First-principles data

hydroxylated HfO2(001) of the monoclinic phase, with 7.6 bridging OH groups per nm², reaction O-Zr(C5H5)(NMe2)2* + H2O → O-Zr(C5H5)(NMe2)(OH)* + HNMe2 (co-reactant's ligand exchange; following O-H* + ZrCp(NMe2)3 → O-Zr(C5H5)(NMe2)2* + HNMe2; the grafted Zr is bonded to two O and one OH of the surface), A_cell = 1.06 nm² by r2SCAN+rVV10 -> TS bond length of the new H-N bond 1.94 Å, TS bond length of the new Zr-O bond 2.36 Å, TS bond length of the scissile O-H bond 0.98 Å, TS bond length of the scissile Hf-N bond 2.37 Å, TS bond length of the scissile Zr-N bond 2.77 Å